Calculated properties

- VB₃(401̄) slab (No. 12): r²SCAN vacuum work function 4.77 eV
- Ca2CdN2 (I4/mmm): r2SCAN+rVV10 density 4.33 g cm⁻³, energy above the convex hull of competing phases 0 meV atom⁻¹, cohesive energy 3.80 eV/atom
- Ca₂HoTaO₆ (No. 14): HSE (remark: 4f levels left out) theoretical smallest direct gap 5.73 eV, theoretical E_gap with SO coupling 5.62 eV
- Cs₂MnTe₂ (No. 72), temperature: 300, mass of: Cs, mass: 300.0: Boltzmann equation in r2SCAN+rVV10, with Cs's mass set to 300 (remark: without scattering by spins) κ_l,avg (300 K, BTE, r2SCAN, mass of one element modified) 0.56 W m-1 K-1, lattice thermal conductivity along the most conductive direction at 300 K (BTE, r2SCAN, atomic mass of one element changed) 0.96 W m-1 K-1, minimum over directions of the lattice thermal conductivity κ_l at 300 K from r2SCAN Boltzmann transport with mass substitution on one element 0.28 W m-1 K-1, κ_L,max/κ_L,min at 300 K (r²SCAN, BTE, mass of one element modified) 3.38, isotopically pure average lattice thermal conductivity at 300 K (r2SCAN, BTE, one element's mass changed) 0.57 W m-1 K-1, BTE-calculated LTC along the a axis at 300 K using r2SCAN with one element assigned a different mass 0.46 W m-1 K-1
- Ba₄TiNb₉O₁₈ (No. 123): r²SCAN current spin polarisation (positive for majority spin) 0.00 %, lowest plasma frequency ω_p along any direction 1.06 eV, plasma frequency maximized over polarization directions 3.21 eV, bulk resistivity times mean free path, ρ_0λ 34.6 10⁻¹⁶ Ω m², ρλ figure of merit along the optimum axis 24.7 10⁻¹⁶ Ω m², resistivity scaling figure of merit ρ_0 × λ (worst axis) 176.9 10⁻¹⁶ Ω m²
- Cu₂MoO₅ (No. 12): r2SCAN+U density 4.69 g cm⁻³, energy above the convex hull of competing phases 28 meV atom⁻¹
- Ti₂Sn₃O₁₀ (No. 35): r²SCAN (remark: without LO-TO splitting) highest-frequency Γ mode without LO–TO splitting 780 1/cm
- Mg₂AuInS₄ (No. 8): HSE theoretical smallest direct gap 1.29 eV, theoretical E_gap with SO coupling 1.17 eV, density 4.30 g cm⁻³, energy above the convex hull of competing phases 81 meV atom⁻¹